Computed values

- orthorhombic Ag6 Au2 P1 [Immm]: r2SCAN bulk modulus B0 113 GPa
- tetragonal Al1 S3 Y4 [I4/mmm]: HSEsol bulk modulus B0 85 GPa